Computed values

Bi6 Fe4 O24 Zn3 in P-1, no. 2 by r2SCAN+U => calculated bandgap energy 0.23 eV
CuAuGa2Se4 in I-4 by DFT (r2SCAN) => calculated bandgap energy 0.16 eV
Cs1 Ga1 Te3 Yb1 in Cmcm, no. 63 by r2SCAN+rVV10 => magnetic polarization J 0.011 T, electron spin polarisation at εF -84 %
C15H12N4O in P-1 by r2SCAN+rVV10 => energy spacing of the two uppermost valence bands 0.00 eV